crystal  space group  case  functional  result
SrPd3Cu2  P6/mmm  on the lattice of SrPd3Au2  LDA+SOC  calculated band gap 0.00 eV
orthorhombic ordered Sn0.4Si0.6  No. 74  using the Ge2Si3 cell parameters  r2SCAN  average distance from each atom to its closest neighbor 2.328 Å; average distance from the Sn site to its 4 nearest neighbors 2.473 Å
spinel CdY2S4  -  -  revTPSS  calculated direct gap Eg,dir 1.230 eV
Li2SrCrO4  I-42m  -  PBEsol  atomic volume 11.5 Å³ per atom